Crystal	Space group	Method	Result
Mg2MoRu	P4mm	r²SCAN	nearest neighbours (Mo–Ru) 2.57 Å; nearest neighbours (Mg–Ru) 2.78 Å; nearest neighbours (Mg–Mo) 2.88 Å
Fe$_{3}$Se$_{4}$ (triiron tetraselenide)	I4$_{1}$, no. 80	r²SCAN	mean electron mass 3.20 electron masses
LaAu$_{2}$In	Pmmn, no. 59	r²SCAN	volume 23.5 Å³ per atom
La$_{2}$Co	C2/m, no. 12	r²SCAN	energy of formation 0.00 eV per atom
Y$_{3}$ZrSb$_{5}$	P6$_{3}$/mcm, no. 193	r²SCAN+rVV10	band centre from the Fermi level (filled shells, Sb 5p) -2.76 eV
Ta$_{4}$RuRh$_{5}$	P$\bar{1}$, no. 2	r²SCAN	permittivity at 633 nm (ε1) 8.7; permittivity at 633 nm (ε2) 31
RhPdAl$_{2}$	P4/mmm, no. 123	r²SCAN	permittivity at 633 nm (ε1) -2.7; permittivity at 633 nm (ε2) 6.9
Y$_{6}$AgAu$_{5}$	Cmmm, no. 65	r²SCAN	mean Bader charge (Y) 1.71 e; mean Bader charge (Ag) -1.26 e; mean Bader charge (Au) -1.80 e
Ni$_{7}$GaGe$_{2}$	I4/mmm, no. 139	r²SCAN	colour CIELAB (L*) 81; colour CIELAB (a*) 2; colour CIELAB (b*) 8; colour CIELAB (C*) 9
La$_{5}$PdAu$_{2}$	Pbam, no. 55	r²SCAN	reflectance (450 nm) 52 %; reflectance (550 nm) 64 %; reflectance (633 nm) 66 %; reflectance (650 nm) 66 %
Zr$_{4}$CO	P2/m, no. 10	r²SCAN	density 6.52 g/cm³
Mg4AgAu5	P4/mmm	r²SCAN	bulk modulus 97 GPa
BaPd3H6	R3	r²SCAN	computed band gap 0.00 eV
K$_{7}$NbP$_{4}$	Pmn2$_{1}$, no. 31	r²SCAN+rVV10	field gradient Vzz (Nb) 1.31 ×10²¹ V/m²; field gradient's asymmetry (Nb) 0.42; quadrupole coupling size (Nb) 10.1 MHz; highest NQR line (Nb) 1.66 MHz
AgPdF$_{6}$	Cc, no. 9	r²SCAN	field gradient Vzz (Ag) -19.4 ×10²¹ V/m²; field gradient's asymmetry (Ag) 0.58
LaRh$_{2}$GaSb	P4/nmm, no. 129	r²SCAN	reflectance (450 nm) 47 %; reflectance (550 nm) 50 %; reflectance (633 nm) 47 %; reflectance (650 nm) 48 %
Er$_{5}$Co$_{2}$Te$_{2}$	Cmcm, no. 63	r²SCAN	Curie temperature without 4f moments 150 K; mean field temperature without 4f moments 318 K; Curie Weiss temperature without 4f moments 318 K; magnon bandwidth 348 meV
MgTi$_{3}$Zn$_{6}$	P2$_{1}$/m, no. 11	r²SCAN	energy of formation -0.17 eV per atom
ScTa$_{5}$C$_{4}$	C2/m, no. 12	r²SCAN	states at the Fermi level 0.32 per eV per atom
C$_{6}$H$_{4}$N$_{2}$S$_{3}$	Cc, no. 9	r²SCAN+rVV10	elastic constant (C11) 20.7 GPa; elastic constant (C12) 10.0 GPa; elastic constant (C13) 9.1 GPa; elastic constant (C22) 17.4 GPa; elastic constant (C23) 10.7 GPa; elastic constant (C33) 17.5 GPa
C$_{3}$H$_{8}$Cl$_{4}$N$_{2}$O$_{2}$W	P2$_{1}$/c, no. 14	r²SCAN+rVV10	energy of formation -0.69 eV per atom
rhombohedral Cl6 Rb1 Tl2 U1	R3	HSE06	computed band gap 2.83 eV
CsC6	P63/mmc	r²SCAN	plasma frequency 4.89 eV; rms Fermi velocity 7.47 ×10⁵ m/s; resistivity times mean free path 16.1 ×10⁻¹⁶ Ω m²; lowest plasma frequency 2.35 eV; highest plasma frequency 5.75 eV; resistivity times mean free path along best axis 12.1 ×10⁻¹⁶ Ω m²
Ba$_{2}$RuO$_{5}$(OH)	Cm, no. 8	r²SCAN	electron mass (at 2° from c) 3.5 m_e; electron mass (along b) 3.8 m_e; electron mass (at 2° from the normal to the bc plane) 5.6 m_e